Calculated properties

| crystal | space group | system | method | result | experiment |
|---|---|---|---|---|---|
| antifluorite Mg2Sn | #225 | - | r2SCAN meta-GGA | cell parameter a 6.750 Å; ρ 3.614 g cm⁻³; nearest-neighbor distance averaged over all atoms 2.923 Å; distance from tin to the closest atom in its first coordination shell 2.923 Å; distance from Sn to its farthest first-shell neighbor 2.923 Å | a = 6.75 Å (300 K), density 3.53 g/cm³ (298 K) |
| Na7GdIn4 | C2221 | - | PBE+U | cell parameter a 9.011 Å; cell length b 13.14 Å; lattice parameter c 12.19 Å | - |
| Ga3AsP2O12 | C2 | -0.8% biaxial strain in the (001) plane | r2SCAN meta-GGA | cell parameter a 8.567 Å; cell length b 4.854 Å; lattice parameter c 11.26 Å; ρ 3.816 g cm⁻³; nearest-neighbor distance averaged over all atoms 1.624 Å; distance from oxygen to the closest atom in its first coordination shell 1.528 Å | - |
| trigonal Ru5Co | #164 | biaxially strained by +3% in the (0001) plane | DFT (PBE) | cell parameter a 2.785 Å; lattice parameter c 24.83 Å; ρ 11.24 g cm⁻³; nearest-neighbor distance averaged over all atoms 2.607 Å; distance from cobalt to the closest atom in its first coordination shell 2.563 Å; distance from Co to its farthest first-shell neighbor 2.785 Å | - |